DFT results

With PET-OMat-S (machine-learned potential), we obtain for ZrTiSi2 (Pmn21, No. 31) ((001) biaxial strain, ε = -0.5%) a strain energy of 0.751 meV atom⁻¹ and a ⟨σ_∥⟩ (tension positive) of -1.476 GPa.